rhombohedral AgKBr3 in R-3c, No. 167; r2SCAN+rVV10; formation energy: -1.00 eV/atom
rhombohedral PtZnF6 in R-3, No. 148; r²SCAN; electronic permittivity: 3.02; ionic permittivity: 2.53; refractive index: 1.74; birefringence: 0.044; reflectance below the gap: 0.073; electronic polarisability: 9.45 Å³ per formula unit